Computed values

| Formula | Space group | Case | Functional | Remark | Result |
|---|---|---|---|---|---|
| Nb₃Ta₃As₂P₄ | Cm | - | DFT (PBEsol) | - | excess enthalpy over a mechanical mixture of Cm Nb₃AsP₂ and Cm Ta₃AsP₂ -2.241 meV/atom |
| α-Sn | Fd-3m | (111) surface, 11.5 Å film, hydrogen-capped | PBEsol+D3(BJ) | doubtful: it includes the strain energy of another functional's geometry | surface energy γ relative to the bulk crystal and gas-phase H₂ 0.513 J m⁻² |
| InGaTe2 | - | sheet | DFT (PBEsol) | doubtful | VBM depth below vacuum 5.3 eV |
| TiC₂O₆ | C222 | - | SevenNet-l3i5 (machine-learned potential) | - | formation energy from the elements -1.5 eV/atom |